formula; symmetry; functional; result
C₁₈H₃₀Br₂N₆O₈; P1̄; r2SCAN+rVV10; "nearest neighbours (H–O) 0.98 Å; nearest neighbours (H–N) 1.02 Å; nearest neighbours (C–H) 1.08 Å; nearest neighbours (C–O) 1.23 Å; nearest neighbours (C–N) 1.35 Å; nearest neighbours (C–C) 1.37 Å"
Ca₂BaGeBr₈; P2/m; r2SCAN+rVV10; "nearest neighbours (Ge–Br) 2.79 Å; nearest neighbours (Ca–Br) 2.89 Å; nearest neighbours (Ba–Br) 3.16 Å"
Cu₃MgSr₂Ge₄; P4̄m2; r2SCAN; "nearest neighbours (Cu–Ge) 2.47 Å; nearest neighbours (Mg–Ge) 2.63 Å; nearest neighbours (Sr–Ge) 3.26 Å"
Zn₂KRbSb₂; P3̄m1; r2SCAN+rVV10; "nearest neighbours (Zn–Sb) 2.61 Å; nearest neighbours (K–Zn) 3.66 Å; nearest neighbours (Rb–Sb) 3.81 Å"
Kurrol's salt (sodium metaphosphate); P2₁/c; r2SCAN; "nearest neighbours (P–O) 1.48 Å; nearest neighbours (Na–O) 2.26 Å"
Sn₂Ni₇GeAs₂; I4/mmm; r2SCAN; "nearest neighbours (Ni–As) 2.29 Å; nearest neighbours (Ni–Ge) 2.51 Å; nearest neighbours (Ni–Ni) 2.51 Å; nearest neighbours (Ni–Sn) 2.58 Å"
Re₃Cs₅S₇; Cm; r2SCAN+rVV10; "nearest neighbours (Re–S) 2.39 Å; nearest neighbours (Cs–S) 3.29 Å"
ordered Rb₀.₇₅Na₀.₂₅Br; Cmmm; r2SCAN+rVV10; "nearest neighbours (Na–Br) 3.11 Å; nearest neighbours (Rb–Br) 3.32 Å"
IrKCs₂O₆; Fm3̄m; r2SCAN; "nearest neighbours (Ir–O) 1.84 Å; nearest neighbours (K–O) 2.65 Å; nearest neighbours (Cs–O) 3.20 Å"
FeP₅O₁₅; P2₁/m; r2SCAN+U+rVV10; "nearest neighbours (P–O) 1.48 Å; nearest neighbours (Fe–O) 1.98 Å"
Rb₃H₆B; Cmc2₁; r2SCAN; "nearest neighbours (B–H) 1.22 Å; nearest neighbours (Rb–H) 2.85 Å"
In₈Au₂Pd₃; Cmmm; r2SCAN; "nearest neighbours (Au–In) 2.78 Å; nearest neighbours (Pd–In) 2.79 Å"